Compound  Symmetry  Case  Theory  Density of states within about 0.2 eV of the Fermi level [states/eV per atom]
vanadium tungsten silicide (VWSi4)  C2/m, #12  (110) surface plane, 5.9 Å thin film  DFT (r2SCAN)  0.603